Computed values

According to r2SCAN+rVV10, an orthorhombic (Pca2_1) Hf0.5Zr0.5O2(001) ferroelectric capacitor with O-terminated IrO2(100) electrodes at zero bias (8 cation planes thick, ordered alloy, rutile IrO2 strained to fit the film, abrupt single-domain model, polarization counted from cubic fluorite, with 1 O added for each outermost cation at its top interface, polarized toward the top interface) (remark: not checked against measurements; carriers spilled into the film in r2SCAN+rVV10, so barriers and fields reflect a pinned band edge, not the interface) has a P⊥ (E = 0, mid-film structure, vs. cubic fluorite) of 66.0 μC cm⁻² and an electric flux density D at mid-thickness of the film of 69.6 μC cm⁻².
According to r2SCAN+rVV10, a ferroelectric Pca2_1 ZrO2(001) film sandwiched between Mo(110) electrodes under short-circuit conditions (10-cation-plane slab, molybdenum in the bcc structure strained in plane to fit the ferroelectric, abrupt interfaces, no domain walls, polarization taken relative to the cubic CaF2-type phase) (remark: not checked against measurements) has a P⊥ (E = 0, mid-film structure, vs. cubic fluorite) of 53.6 μC cm⁻², an electric flux density D at mid-thickness of the film of 53.5 μC cm⁻², an out-of-plane strain ε33 at the film's midplane (reference: bulk at the same in-plane lattice) of 0.0 % and a bulk-averaged out-of-plane polar cation–anion offset Δz_bulk of 0.29 Å.
According to r2SCAN+rVV10, (0001)-oriented wurtzite Al0.67Sc0.33N between shorted (110)-oriented palladium electrodes (single-domain film of 8 cation layers, minority cations ordered in zigzag chains, sharp interfaces, fcc Pd electrodes strained to the film lattice) (remark: not checked against measurements; the electrode is strained by up to 5.6%; an electrode reconstructed) has a polarization along the film normal for the mid-film geometry at zero electric field, with respect to the layered hexagonal structure of 100.2 μC cm⁻², an electric flux density D at mid-thickness of the film of 97.9 μC cm⁻² and an out-of-plane strain ε33 at the film's midplane (reference: bulk at the same in-plane lattice) of -0.5 %.
At the r2SCAN+rVV10 level, a short-circuited TiN(111)/Al0.67Sc0.33N(0001)/TiN(111) capacitor with a wurtzite film and Ti-terminated electrodes (8-cation-plane film with zigzag chains of the minority cation, rock-salt TiN strained to the film lattice, abrupt single-domain model, top interface with W substituted for the electrode's first-plane metal, P directed toward it) (remark: not checked against measurements; the electrode is strained by up to 5.6%; an electrode reconstructed) shows a polarization along the film normal for the mid-film geometry at zero electric field, with respect to the layered hexagonal structure of 110.7 μC cm⁻², an electric flux density D at mid-thickness of the film of 112.9 μC cm⁻² and an out-of-plane strain ε33 at the film's midplane (reference: bulk at the same in-plane lattice) of 0.6 %.
According to r2SCAN+rVV10, a shorted capacitor with a tetragonal PbTiO3 (001) ferroelectric layer (P4mm) on SrRuO3(001) with SrO termination and under Ag(001) (film 17 cation planes thick, TiO2-terminated, cubic perovskite SrRuO3 and fcc Ag both strained to fit the film, abrupt interfaces and a single domain, polarized downward, reached by spontaneous polarization reversal from up) (remark: not checked against measurements; the top electrode is strained by up to 5.0%; carriers spilled into the film in r2SCAN+rVV10, so barriers and fields reflect a pinned band edge, not the interface) has a zero-field out-of-plane polarisation of the structure at the centre of the film of 67.7 μC cm⁻².
According to r2SCAN+rVV10, a shorted capacitor of tetragonal (P4mm) PbZr0.5Ti0.5O3 (001) between VN(001) electrodes (17 cation planes thick, ending in PbO, ordered alloy, rock-salt VN strained to fit the film, abrupt single-domain model) (remark: not checked against measurements; carriers spilled into the film in r2SCAN+rVV10, so barriers and fields reflect a pinned band edge, not the interface) has a zero-field out-of-plane polarisation of the structure at the centre of the film of 88.9 μC cm⁻² and an electric flux density D at mid-thickness of the film of 90.1 μC cm⁻².